Computed values

| Formula | Symmetry | System | Theory | Remark | Result |
|---|---|---|---|---|---|
| hydroxylated monoclinic HfO2(-111), with 2.3 terminal OH and 2.3 bridging OH per nm² | - | band of the symmetric Hf-O stretch of OH bonded to two Hf (mixed with the symmetric Hf-O stretch of O bonded to two Hf; 3 modes per cell) at the reacting site before the step (O)2HfCl2* + H2O → (O)2HfCl(OH)* + HCl (earlier: HfCl4 binds at O-H and loses Cl as HCl, then the grafted group loses Cl as HCl to another O-H), 1.3 nm² cell | r2SCAN+rVV10 | such values missed their lab check in r2SCAN+rVV10; less sure, as it couples to atoms that were held | harmonic wavenumber (intensity-weighted mean) 477 cm-1; harmonic wavenumber with D in place of H 473 cm-1 |
| α-cristobalite SiO2(101) with 4.9 single silanols per nm² | - | band of the bend of OH bonded to Si and Zn (one mode per cell) at the reacting site before the step Zn-O-H* + Hf(NMe2)4 → Zn-O-Hf(NMe2)3* + HNMe2 (earlier: ZnMe2 binds at O-H and loses Me as CH4, then H2O replaces the grafted group's Me with OH, releasing CH4), 1.6 nm² cell | r2SCAN+rVV10 | such values missed their lab check in r2SCAN+rVV10 | harmonic wavenumber 1010 cm-1; harmonic wavenumber with D in place of H 783 cm-1 |
| Si(110) covered with hydrogen except at the reacting site | - | band of the bend of SiH bonded to three Si (4 modes per cell) at the reacting site after the step Br* + H* → HBr(g) (at two bonded surface atoms (Ge-Br and Ge-H)), 1.3 nm² surface cell | r2SCAN+rVV10 | the product may have lower forms | harmonic wavenumber (intensity-weighted mean) 626 cm-1; harmonic wavenumber with D in place of H 468 cm-1 |
| clean Mo(110) | - | band of the symmetric Mo-Si stretch of SiH bonded to three Mo (one mode per cell) at the reacting site after the step SiH3(NiPr2) → SiH3* + NiPr2*, 1.1 nm² surface cell | r2SCAN+rVV10 | such values missed their lab check in r2SCAN+rVV10; the product may have lower forms | harmonic wavenumber 371 cm-1; harmonic wavenumber with D in place of H 350 cm-1 |
| hydroxylated bixbyite In2O3(111) slab carrying 3.4 bridge-bonded OH per nm² | - | band of the Hf-O stretch of OH bonded to Hf and In (mixed with the In-O stretch of OH bonded to Hf and In; one mode per cell) at the reacting site after the step O-H* + HfCl4 → O-HfCl3* + HCl, 1.8 nm² surface cell | GGA-PBEsol | such values missed their lab check in r2SCAN+rVV10; the product may have lower forms | harmonic wavenumber 427 cm-1 |
| amorphous InGaZnO4 with 6.9 OH per nm² | - | band of the bend of OH bonded to two Zn (the lower in wavenumber of 2 such; one mode per cell) at the reacting site before the step O-H* + Si(OEt)4 → O-Si(OEt)3* + EtOH, 1.2 nm² cell | rev-vdW-DF2 | such values missed their lab check in r2SCAN+rVV10; one small patch, and a learned potential made the glass; less sure, as it couples to atoms that were held | harmonic wavenumber 562 cm-1 |
| hydroxylated α-Al2O3(0001) with a bridging OH density of 15.3 nm⁻² | - | band of the O-H stretch of hydrogen-bonded OH bonded to two Al (the lower in wavenumber of 2 such; one mode per cell) at the reacting site after the step O-H* + SiPh(OMe)3 → O-SiPh(OMe)2* + MeOH, 1.4 nm² surface cell | GGA-PBEsol | such values missed their lab check in r2SCAN+rVV10; the product may have lower forms | harmonic wavenumber 3401 cm-1 |
| GaN(10-10), with one NH2 on each top Ga and one H on each top N | - | band of the antisymmetric Hf-Cl stretch of Cl bonded to Hf (mixed with the skeletal bend at Ga bonded to four N; one mode per cell) at the reacting site after the step N-H* + HfCl4 → N-HfCl3* + HCl, 1.0 nm² cell | r2SCAN+rVV10 | the product may have lower forms; less sure, as it couples to atoms that were held | harmonic wavenumber 314 cm-1; harmonic wavenumber with D in place of H 304 cm-1 |
| amorphous Si3N4 with 4.3 NH2 and 4.3 NH per nm² | - | band of the rock of CH3 bonded to Si (the highest in wavenumber of 4 such; 3 modes per cell) at the reacting site after the step N-H* + SiMe3(NMe2) → N-SiMe3* + HNMe2, 1.2 nm² cell | rev-vdW-DF2 | such values missed their lab check in r2SCAN+rVV10; one small patch, and a learned potential made the glass; the product may have lower forms | harmonic wavenumber (intensity-weighted mean) 836 cm-1 |
| zinc-blende ZnSe | F-43m | Cl on Se's site next to N on Se's site, charge 0, Cs symmetry, local vibrational mode: the 2nd highest of 4 | RPBE at r2SCAN's lattice | - | harmonic wavenumber (64-site cell, one k-point) 540 cm-1 |
| wurtzite AlN | P63mc | B on Al's site next to Li on Al's site, charge -1, C1 symmetry, local vibrational mode: the only one found about its light atoms, mostly of atoms other than the defect's B and Li, in a phonon gap | RPBE at r2SCAN's lattice | its lab check passed, but had no case like this; further local modes may be missing | harmonic wavenumber 596 cm-1 |
| TiN(111) with a full layer of O on the sites of the next N layer and H on one O in three | - | band of the bend of OH bonded to three Ti (4 modes per cell) at the reacting site after the step O-H* + MoO2Cl2 → O-MoO2Cl* + HCl, 0.9 nm² surface cell | GGA-PBEsol | such values missed their lab check in r2SCAN+rVV10; an idealized termination; the product may have lower forms | harmonic wavenumber (intensity-weighted mean) 809 cm-1 |
| H2S-covered zinc-blende ZnS(110) (one molecule per topmost Zn, degree of dissociation into SH and H equal to 1/3) | - | band of the S-H stretch of weakly hydrogen-bonded SH2 bonded to Zn (the higher in wavenumber of 2 such; one mode per cell) at the reacting site after the step S-H* + MoO2Cl2 → S-MoO2Cl* + HCl, 1.2 nm² surface cell | r2SCAN+rVV10 | the product may have lower forms | harmonic wavenumber 2486 cm-1; harmonic wavenumber with D in place of H 1786 cm-1 |
| HfZrO4 | Pc | La on Zr's site next to interstitial H, polar orthorhombic phase, Hf and Zr in alternate (001) planes, charge -2, C1 symmetry, local vibrational mode: the highest of 3 | r²SCAN | - | harmonic wavenumber 1428 cm-1; harmonic wavenumber (96-site cell, one k-point) 1412 cm-1; harmonic wavenumber (D in place of the defect's H) 1023 cm-1 |
| clean Ir(111) | - | band of the antisymmetric C-H stretch of CH3 bonded to C (4 modes per cell) at the reacting site before the step ZnEt* → Zn* + Et* (earlier: ZnEt2 dissociates at its bond to Et), 1.0 nm² surface cell | GGA-PBEsol | such values missed their lab check in r2SCAN+rVV10 | harmonic wavenumber (intensity-weighted mean) 2970 cm-1 |
| diamond-cubic Ge | Fd-3m | N on Ge's site next to N on Ge's site, at the measured lattice, charge 0, D3d symmetry, local vibrational mode: the highest of 3, shared by the defect's N and N, 2-fold degenerate | r²SCAN | a nearby empty level may soften the modes too much; the cell may be too small | harmonic wavenumber 563 cm-1; harmonic wavenumber (64-site cell, one k-point) 585 cm-1; harmonic wavenumber (¹⁵N in place of ¹⁴N at both of the defect's N) 545 cm-1 |